Within LDA, CrRh (P4/mmm) is found to have an electronic density of states near the Fermi level (within about 0.4 eV) of 1.068 states/eV per atom.
Ti3Ta2NbC6 (P-3m1) was studied in mBEEF, where its electronic density of states near the Fermi level (within about 0.4 eV) equals 0.288 states/eV per atom.
CGe2Pb5 (I-42m) was studied in GGA-PBEsol, where its electronic density of states near the Fermi level (within about 0.4 eV) equals 0.280 states/eV per atom and its Γ-point frequency of the computational cell's topmost phonon branch equals 446.3 1/cm.
HfSSe (P3m1) was studied in LDA, where its electronic density of states near the Fermi level (within about 0.4 eV) equals 0.298 states/eV per atom.